r²SCAN+rVV10 gives a C atom (bonded to H, 2 C and Co; C-C 1.40 to 1.44 Å, C-Co 2.15 Å; one of 4 alike) of intact adsorbed CoCp2 on bare Ir(111) slab (adsorbed at an areal density of 0.98/nm²) (remark: partly dissociated, with a bond stretched by over 18%; may be in another magnetic state) a r(C-H) of 1.08 Å and a vertical position with respect to the top non-H surface atom prior to adsorption of 3.1 Å. optB88-vdW//rev-vdW-DF2 predicts that the reaction Cu(P(CH3)3)Cp(g) + 1/6 (CH3)3CNH2(g) → Cu(s) + CpH(g) + P(CH3)3(g) + 1/6 CH3CCH(g) + 1/6 HCN(g) (remark: this method missed its lab check, putting depositions too far uphill) has a reaction energy from total electronic energies of 0.50 eV, a Gibbs free energy of reaction at 200 °C and 1 bar partial pressure of each gas of -0.39 eV, a Gibbs free energy of reaction at 300 °C and 1 bar partial pressure of each gas of -0.55 eV and a Gibbs free energy of reaction at 400 °C and 1 bar partial pressure of each gas of -0.70 eV. PBEsol on HSE06 geometries gives Fe on Al's site in wurtzite AlN [P63mc] (charge +1, spin 2, about C3v symmetry, nucleus: N with 3 Al at 1.90 to 1.94 Å and 1 Fe at 1.91 Å, 1.91 Å from the atom with the most spin, mean of 3 alike) an isotropic ¹⁴N hfcc of 3.71 MHz, a ¹⁴N dipolar HFCC A_dip (A∥ = A_iso + 2A_dip) of 1.17 MHz, a C_Q(¹⁴N) of 0.88 MHz and a spin density integrated over the atom's Voronoi cell of 0.198 electrons. r²SCAN+rVV10 gives the reaction Al(CH3)2* → AlCH3* + CH3* (decomposition of an adsorbed fragment; the group's CH3 moves to a surface Si atom that is three or more bonds from its site, and its Al atom bonds to a surface Si atom that is two bonds from its site) at the two atoms of one dimer (Si-Al(CH3)2 and Si-CH3) on otherwise clean Si0.5Ge0.5(001)-2×1 with its in-plane lattice constant fixed to that of Si (strain −2.0%) (lateral cell area of 2.36 nm²) (remark: one random arrangement of the alloy; the surface rearranged as it relaxed) a zero-point-energy correction to the energy barrier from the initial state of the path of -0.02 eV. HSE06 on r²SCAN geometries gives an O atom (bonded to 1 In and 3 Ga; to 3 Ga without the defect; 3.44 Å from the defect) at an O vacancy (charge +2; the missing O was bonded to 2 In and 2 Zn; nearest metals In at 1.8 Å, Zn at 2.0 Å, Zn at 2.3 Å, In at 3.0 Å and Ga at 3.3 Å) in amorphous In-Ga-Zn oxide (In:Ga:Zn = 2:3:1) (remark: such values missed their lab check; a learned potential made the glass) a ¹⁷O C_Q of 2.98 MHz. PBEsol on HSE06 geometries gives N on O's site next to N on O's site in HfO2 [Pca21] (charge +3, spin 1/2, on the O site with 3 Hf at a mean 2.10 Å and the O site with 4 Hf at a mean 2.18 Å, about C1 symmetry, nucleus: O with 3 Hf at 1.96 to 2.12 Å, 3.06 Å from the atom with the most spin) (remark: the electron may be partly the host's own; the sign means little, as η is near 1) a ¹⁷O quadrupole coupling constant of -1.15 MHz. r2SCAN gives near-interfacial V_O defect with one H atom added, a-Al2O3 on a-In3GaZn2O8 (within non-crystalline Al2O3, 1.3 Å from interface no. 1) (remark: one site in one model; the defect moves or rebonds away from this site; a lower state of another sort isn't counted; a lower structure may be missing; the passivant doesn't stay bonded at the defect; includes a wider rearrangement of the stack; not checked against measurements) an energy change on passivation, atoms exchanged with H2 molecules, Fermi level at midgap of amorphous In3GaZn2O8 (negative if exothermic) of -1.78 eV. PBEsol on HSE06 geometries gives Al_{Si}-Al_{Si} in sinoite (disilicon dinitride oxide) (charge -1, spin 1/2, about C1 symmetry, nucleus: N with 2 Si at 1.68 to 1.70 Å and 1 Al at 1.82 Å, 2.85 Å from the atom with the most spin) an isotropic ¹⁴N hfcc of 6.32 MHz, a ¹⁴N dipolar HFCC A_dip (A∥ = A_iso + 2A_dip) of 3.45 MHz, a C_Q(¹⁴N) of -1.18 MHz and a spin density integrated over the atom's Voronoi cell of 0.070 electrons. rev-vdW-DF2 predicts that the reaction Al(C2H5)3* → Al(C2H5)2* + C2H5* on Al-terminated Al3Ti(110) precovered with 5.0 C2H5 per nm² (1.4 nm² cell) (remark: the layer rearranges into a higher form than its reference, and a lower one may exist; further bonds break past the saddle) has a TS Al···C distance (bond cleavage) of 2.64 Å, an absolute value of the transition-state imaginary frequency, frozen slab of 106 cm^-1 and a zero-point vibrational energy correction to the forward reaction barrier of 0.08 eV. r2SCAN gives an O atom (bonded to 2 In and 2 Zn; 2.47 Å from the defect) at an O vacancy with one H 2.0 Å away (charge -1; as H on metal; the missing O was bonded to 1 In, 1 Ga and 1 Zn; the metals nearest to the vacant site are Zn at 1.6 Å, Ga at 1.7 Å, In at 2.3 Å, Zn at 3.4 Å and In at 3.4 Å) in amorphous 5:1:6 indium-gallium-zinc oxide (remark: not checked against measurements; a learned potential made the glass; it may ionize in a larger cell; metals trap two of the electrons, and in HSE06 such forms are almost never as stable as charge +1; without the cell's charged background, about 0.2 eV higher per unit of positive charge; with the core hole its sign may differ) a ΔE_B(O 1s, initial state) with respect to the pristine-film O average of -0.49 eV and an initial-state contribution to the O 1s binding energy shift, referenced to the same atom with no defect present of 0.00 eV. PBEsol on r²SCAN geometries gives Rh diffusion by exchange with a vacancy in ZrB2 (zirconium diboride) [P6/mmm] (substitutional on the Zr site, paired with V_Zr) (remark: not checked against measurements; may not be converged with the cell's size) a binding energy of the solute–vacancy pair (positive values mean binding) of 0.49 eV. r²SCAN+rVV10 gives a neutral N atom on Si's site in clean Si(001)-2×1 capped by two atomic layers of Ge (lateral cell area of 2.36 nm²) (remark: includes a rearrangement of the surface; the dopant has lost some of that site's bonds) a ⟨d(N–host)⟩, layer 3, between dimer rows of 1.87 Å. HISS + one-dimensional multiphonon theory with HSE06 coupling gives the Cd_{Ti} defect in antiferrodistortive strontium titanium oxide (net magnetization 1 μB (q = +1), 0 μB (q = 0), metastable geometry for q = 0) (remark: depends on the cell's size; may include a distortion of the host itself; from an extrapolated curve; such values missed their lab check badly, and real capture can be far faster) a hole capture cross section by direct multiphonon emission at 300 K for the defect in charge state 0 of 3.8e-16 cm². rev-vdW-DF2 gives an ordered monolayer of the carboxylic acid C7H5F9O2 (R-COOH → RCOO* + ½ H2, R = 1H,1H,2H,2H-perfluorohexyl) on bare Ni(111) (3.21 molecules per nm², 1 per cell) (remark: not checked against measurements; uncertain by about 0.2 μB) a spin moment change Δm_s of the FM slab on coating of 0.1 μB per molecule. LAK on r²SCAN geometries gives the metal atom (of those within 4 Å) whose 1s level changes most at an O vacancy (charge +2) in amorphous 2:1:3 indium-gallium-zinc oxide (remark: such values missed their lab check, which had only other elements; a learned potential made the glass; some sites include a lasting rearrangement of the glass) a 13-site mean of the magnitude of C_Q = eQV_zz/h for In-115 where the atom in question is In of 308 MHz, a minimum magnitude of the ¹¹⁵In quadrupolar coupling constant C_Q over 13 In sites of 118 MHz, a maximum magnitude of the ¹¹⁵In quadrupolar coupling constant C_Q over 13 In sites of 625 MHz, a 1σ spread in the magnitude of C_Q(¹¹⁵In) across 13 In sites of 136 MHz, a site-averaged magnitude of C_Q for ¹¹⁵In coordinated to 4 O (3 sites) of 332 MHz and a site-averaged magnitude of C_Q for ¹¹⁵In coordinated to 5 O (8 sites) of 284 MHz. r²SCAN+rVV10 predicts that the reaction Si-O + H2 → Si-H + H-O of one molecule with one Si-O bond in amorphous Al2SiO5 (at one 1.61 Å bond picked as typical, with the attacked Si bonded to 4 O, and the leaving O to 2 Si at an angle of 144° to the bond, in the product) (remark: a learned potential made the glass) has a Si–O distance for the scissile bond (attacked to departing atom) of 2.77 Å, a Si–H attack distance (target atom to the attacking atom of the molecule) of 1.46 Å, a H–H separation between the attacking and transferring atoms of the molecule of 2.24 Å and a distance between the leaving O and the transferred H of 0.98 Å. PBEsol on HSE06 geometries gives N on O's site next to N on O's site in rutile SnO2 [P42/mnm] (charge +2, spin 1, about C1 symmetry, nucleus: N with 1 N at 1.28 Å and 2 Sn at 2.12 to 2.34 Å, part of the defect and with the most spin) (remark: the sign means little, as η is near 1) a C_Q(¹⁴N) of 0.72 MHz. r²SCAN with a full core hole gives an O atom (neighbours Ga at 1.83 Å (which has 4 O), Ga at 1.87 Å (5 O), Ga at 1.88 Å (4 O)) in amorphous Ga-Zn-O with Ga:Zn = 5:1 (no defects, quench #4, broadening = 1 eV, energy calibrated to expt. ZnO peak) (remark: not checked against measurements; a learned potential made the glass) a peak absorption cross section at the oxygen K edge (1st peak out of 2) of 1.56 Mb and an oxygen K-edge photoabsorption cross section at peak 2 of 2 of 0.89 Mb. HSE06 on r²SCAN geometries predicts that a Ga atom (bonded to 4 O at 1.81 to 1.90 Å) (the lower in coupling of 2 such) in amorphous Ga-Zn oxide (Ga:Zn = 1:1) (defect-free, quenched sample 4) (remark: such values missed their lab check; a learned potential made the glass) has a C_Q (e²qQ/h) of ⁷¹Ga of 16.0 MHz. RPBE//rev-vdW-DF2 predicts that the reaction TiCpCl3* + Si* → TiCpCl2* + SiCl* on Si-terminated C54-TiSi2(111) precovered with 8.8 Si per nm² (1.82 nm² cell) (remark: the saddle has no imaginary mode on a rigid slab; the surface itself rearranges; the search may have missed a lower arrangement of the layer; the clean surface's cell may differ in width; the clean surface's value is doubtful) has an E_TS(covered) − E_TS(clean), both relative to the gas phase of 0.46 eV. transition-state theory on ωB97M-V//r²SCAN+rVV10 predicts that the reaction O-H* + InMe3 → O-InMe2* + CH4 (first ligand exchange) on GaN(0001) with a 3:1 OH:H2O termination of the top-layer Ga atoms (lateral cell area of 1.05 nm²) (remark: r2SCAN+rVV10 missed its lab check on barriers; other bonds change too; the polar slab has an unscreened field) has a log10 of the reaction rate per free site in s⁻¹ from the gas at 1 Torr and 300 °C of 3.9, a log10 of the reaction rate per free site in s⁻¹ from the gas at 1 Torr and 400 °C of 3.2, a log10 k_ads→TS (k in s⁻¹) at 100 °C of 8.0, a log10 k_ads→TS (k in s⁻¹) at 200 °C of 9.0, a log10 k_ads→TS (k in s⁻¹) at 300 °C of 9.7 and a log10 k_ads→TS (k in s⁻¹) at 400 °C of 10.2. HISS gives an N vacancy near the interface of SiO2 on polar GaN surfaces (3.9 Å from the SiO2/Ga-face GaN(0001) interface (interface 1), on the GaN side) (remark: one site in one model; the same calculation in HSE06 missed its lab check) a +3/+1 trap level above the GaN valence band edge of 0.90 eV, a +1/0 trap level above the GaN valence band edge of 3.40 eV and a 0/-1 trap level above the GaN valence band edge of 3.40 eV. r²SCAN+rVV10 gives the reaction Si-O + HBr → Si-Br + H-O of one molecule with one Si-O bond in amorphous SiOCN with 11% H (modelled as Si40O40N18C10H14) (at one 1.67 Å bond picked for a low product, with the attacked Si bonded to 3 O and 1 C, and the leaving O to 2 Si at an angle of 153° to the bond) (remark: the glass is a bond-switching model) a theoretical E_g(Γ) before the molecule arrives of 4.68 eV, a theoretical supercell band gap at Γ with the unreacted molecule nearby of 4.66 eV, a theoretical Γ-point band gap of the cell at the transition state of 3.79 eV and a theoretical E_g(Γ) of the product cell of 4.76 eV. DD-PBE0 on HSE06 geometries predicts that Mg_{Ga}-H_{i} in GaP (gallium(III) phosphide) (charge -1, spin 1/2, about Cs symmetry, nucleus: Mg with 1 H at 2.13 Å and 4 P at 2.44 to 2.49 Å, part of the defect, 3.92 Å from the atom with the most spin) (remark: this charge is never the stable one; the isotropic part lacks core polarization) has an isotropic part of the ²⁵Mg hyperfine tensor of -6.72 MHz and an anisotropic ²⁵Mg hyperfine coupling constant b (A∥ = a + 2b) of -0.46 MHz.